Computed values

La3 Mg2 Sn1 (space group Cmmm), +2.4% uniaxial strain along [010] | BEEF-vdW | mean atomic volume: 31 Å^3/atom